DFT results

[r2SCAN+rVV10] Ag3IrNb2S6 (R-3m): average volume per atom = 19 A^3/atom
[HSE06+D3] LiCaAs (Pnma): formation energy = -1.3 eV per atom
[r²SCAN] Y5Ru3 (P63/mcm): average volume per atom = 23 A^3/atom
[r²SCAN] KAg2As (P4/nmm): static dielectric constant = 10
[PBEsol with the coupling to phonons] Y3Te4 (Pm-3m): electronic specific heat coefficient γ = 5.00 mJ/(mol K²)
[r²SCAN] ZrNiSb (Pnma): average volume per atom = 18 A^3/atom
[HSE06] Tl3(SO4)F (P-43m): calculated electronic band gap = 3.4 eV
[HSE06] ScI3 (R-3): calculated Eg (direct) = 3.25 eV